When TiNb2Sb (Ama2) is calculated with PET-OMat-S (machine-learned potential), the volume per atom is 18.5 Å³/atom.
When Zn6Te5Se (Cm) is calculated with Stillinger-Weber (force field), the Debye temperature from elastic constants is 228.2 K.